Formula  Symmetry  Method  Result
Cd₃HgZn₂Se₆  Cm, monoclinic  PBE  formation energy -0.56 eV per atom
B2 ScAl  -  PBEsol  volume 18.7 Å³ per atom